DFT results

Q: What does hybrid DFT (HSE06) give for a neutral Ti vacancy (site 1 of 3) in Ti5MoCo4 in P4/mmm (40-atom cell, from the pure elements) (remark: doubtful: it includes the strain energy of another functional's geometry)?
A: The E_form is 1.9 eV.

Task: estimate the DFT (LDA) result for a neutral In vacancy (next to 3 As and 1 P) in In2Ga2PAs3 in Pm (32-atom cell, from the pure elements) (remark: doubtful: it includes the strain energy of another functional's geometry).
Answer: E_form 3.6 eV

Q: What does r2SCAN+rVV10 give for a neutral Co vacancy in CoPt2Ni2 in R3m (35-atom cell, from the pure elements) (remark: doubtful: it includes the strain energy of another functional's geometry)?
A: The E_form is 1.4 eV.

Q: What does DFT (r2SCAN) give for a neutral Al vacancy (VAl) in Al3CuZr3Ge2 in P-62m (27-atom cell, chemical potentials of the pure elements)?
A: The E_form is 2.0 eV.

Q: What does DFT-PBEsol give for a neutral Mg-on-Mo antisite defect (MgMo) in Mo2MgSi2 in P4/mbm (30-atom cell, chemical potentials of the pure elements)?
A: The E_form is 2.0 eV.

Task: estimate the r2SCAN+D3(BJ) result for a neutral Sb-on-In antisite defect (SbIn) (site 5 of 6) in AlIn6As2Sb5 in Cm (42-atom cell, chemical potentials of the pure elements) (remark: doubtful: it includes the strain energy of another functional's geometry).
Answer: E_form 1.7 eV

Task: estimate the DFT (LDA) result for a neutral Te vacancy (VTe) in a sheet of Li2TeI6 (63-atom cell, chemical potentials of the pure elements) (remark: doubtful: it includes the strain energy of another functional's geometry).
Answer: E_form 3.7 eV

Q: What does optB88-vdW give for a neutral Ag-on-Hf antisite defect (AgHf) in ZnAgHf in P-62m (27-atom cell, chemical potentials of the pure elements) (remark: doubtful: it includes the strain energy of another functional's geometry)?
A: The E_form is 0.7 eV.

Task: estimate the hybrid DFT (HSE06) result for a neutral Sc-on-Co antisite in ScCoIn5 in P4/mmm (28-atom cell, from the pure elements) (remark: doubtful: it includes the strain energy of another functional's geometry).
Answer: E_form 0.6 eV

Task: estimate the MACE-MPA-0+D3(BJ) (machine-learned potential) result for a neutral Hg vacancy (VHg) (next to 2 S and 2 Se) in Hg3S2Se in Cm (36-atom cell, chemical potentials of the pure elements).
Answer: E_form 1.3 eV

Task: estimate the optPBE-vdW result for a neutral Mo-on-Si antisite (site 3 of 3) in MoCo3Si5 in I-4m2 (36-atom cell, from the pure elements) (remark: doubtful: it includes the strain energy of another functional's geometry).
Answer: E_form 1.3 eV

Q: What does hybrid DFT (HSE06) give for neutral interstitial Sn (Sn_i) in Sn2In2AuSb in R-3m (24-atom cell, chemical potentials of the pure elements) (remark: doubtful: it includes the strain energy of another functional's geometry)?
A: The E_form is 0.8 eV.

Task: estimate the DFT (r2SCAN) result for a neutral P-on-V antisite in ZnPVO5 in C2/c (32-atom cell, from the pure elements) (remark: doubtful: the cell's symmetry or starting geometry may have kept it from a lower structure).
Answer: E_form 6.2 eV

Q: What does hybrid DFT (HSE06) give for a neutral Ta-on-Al antisite defect (TaAl) (site 2 of 2) in NbTaAl2O8 in C2 (24-atom cell, chemical potentials of the pure elements) (remark: doubtful: it includes the strain energy of another functional's geometry)?
A: The E_form is 2.7 eV.

Task: estimate the SCAN+rVV10 result for a neutral Mg-on-Sn antisite defect (MgSn) in Sn2Mg5 in C2/c (supercell of 28 atoms, under magnesium-rich conditions) (remark: doubtful: it includes the strain energy of another functional's geometry).
Answer: E_form 0.3 eV

Task: estimate the DFT (r2SCAN) result for a neutral Ag vacancy (VAg) in Al2AgTe4 in P-42m (28-atom cell, chemical potentials of the pure elements).
Answer: E_form -0.2 eV